DFT results

Crystal & Space group & System & Functional & Remark & Equilibrium activation energy Q for diffusion via Al vacancies in the Cu-rich limit, measured from its lowest-energy site [eV] & Q (V_Al mechanism, equilibrium, Al-rich, from the most stable site) [eV] \\
\hline
CuAl2 & No. 140 & Ge dissolved, rich limits set by the pure elements or spontaneous vacancies, ignoring other compounds & RPBE on r2SCAN geometries & the same calculation in r2SCAN missed its lab check & 1.57 & 1.80 \\